DFT results

orthorhombic LaYAl2O6 in Imm2, Sc_{La}, 1 out of 4 | PET-OMAD-S (machine-learned potential) | substitution energy E_sub -1.63 eV
tetragonal ScTaGe2Te2 in P4mm, Ga_{Ge}, 1 out of 8 | PET-OMat-S (machine-learned potential) | substitution energy E_sub 0.15 eV
hexagonal VNbC2 in P-6m2, B_{C}, 1 out of 18 | MACE-MPA-0 (machine-learned potential) | substitution energy E_sub -0.03 eV
Ti2CSn MAX phase in P6_3/mmc, In_{Sn}, +1.6% biaxial strain in the (0001) plane (indexed on the ordered cell), 1 in 8 | MACE-MPA-0 (machine-learned potential) | substitution energy E_sub 0.25 eV
TiNbW2Al12 in Fmmm, Hg substituting for Al (next to 8 Al, 1 Nb, 1 Ti and 2 W), 1 in 24 | r2SCAN+SOC (remark: doubtful: it includes the strain energy of another functional's geometry) | substitution energy E_sub 0.86 eV
tetragonal Pb2ZrTiO4S2 in I4mm, Br_{S} (next to 1 Zr), 1 out of 6 | rev-vdW-DF2 (remark: doubtful: it includes the strain energy of another functional's geometry) | substitution energy E_sub 0.83 eV
trigonal Mo2SSe3 in P3m1, Sb_{Se} (site 3 of 3), 1 out of 12 | PBE+D3(BJ) | substitution energy E_sub 1.91 eV
HfSe2 in P-3m1, Cl substituting for Se, under -0.75% of biaxial strain in the (0001) plane, 1 in 18 | rev-vdW-DF2 (remark: doubtful: it includes the strain energy of another functional's geometry) | substitution energy E_sub -0.71 eV
Tl2PdCl4 in P4/mmm, Pb substituting for Tl, 1 in 8 | PBE | substitution energy E_sub 0.27 eV
hexagonal Zr3Nb2Ga3 in P6_3/mcm, Cd_{Ga}, 1 out of 12 | MACE-MPA-0 (machine-learned potential) | substitution energy E_sub 1.87 eV
hexagonal Ca3VCAs2 in P-6m2, Lu_{V}, 1 out of 4 | PBEsol | substitution energy E_sub -1.69 eV
monoclinic Ge2STe in Cm, Al_{Ge} (site 1 of 2), 1 out of 18 | PBE (remark: doubtful: it includes the strain energy of another functional's geometry) | substitution energy E_sub -0.42 eV
tetragonal Ru2Al3 in I4/mmm, In_{Al} (next to 9 Al and 5 Ru), 1 out of 27 | optB88-vdW (remark: doubtful: it includes the strain energy of another functional's geometry) | substitution energy E_sub 2.15 eV
nickel, Co_{Ni}, 1 out of 27 | MACE-MPA-0 (machine-learned potential) | substitution energy E_sub -0.01 eV
monoclinic Ge3Si3N8 in C2, Al_{Ge} (site 1 of 2), 1 out of 6 | MACE-MPA-0 (machine-learned potential) | substitution energy E_sub -1.94 eV
galena (PbS) in Fm-3m, Se substituting for S, 1 in 16 | PBEsol | substitution energy E_sub 0.08 eV
hexagonal WMoS4 in P-6m2, Sb_{S} (next to 3 W), 1 out of 16 | LDA (remark: doubtful: it includes the strain energy of another functional's geometry) | substitution energy E_sub 3.09 eV
α-Li3BN2, Zn substituting for B, 1 in 4 | PBEsol | substitution energy E_sub 5.06 eV
cubic hafnium(IV) silicate in F-43m, Ga_{Si}, 1 out of 4 | PBEsol (remark: doubtful) | substitution energy E_sub 6.17 eV
tetragonal BeZnO2 in I-42d, Al_{Zn}, 1 out of 8 | RPBE (remark: doubtful: it includes the strain energy of another functional's geometry) | substitution energy E_sub -1.20 eV
triclinic Ta2W2Se7Te in P1, I_{Se} (site 6 of 7), 1 out of 14 | LDA (remark: doubtful: it includes the strain energy of another functional's geometry) | substitution energy E_sub -0.01 eV
trigonal TaPt2S4Se2 in P-3m1, I_{Se}, 1 out of 8 | PBE+D3(BJ) | substitution energy E_sub 0.73 eV
orthorhombic Ga2AlAs3 in Imm2, Te_{As} (next to 1 Al and 3 Ga), +0.75% biaxial strain in the (001) plane, 1/15 doping | PBE (remark: doubtful: it includes the strain energy of another functional's geometry) | substitution energy E_sub 1.04 eV
stannite-type Cu2CdSnTe4, Zn_{Cu}, 1 out of 8 | PBEsol | substitution energy E_sub -0.37 eV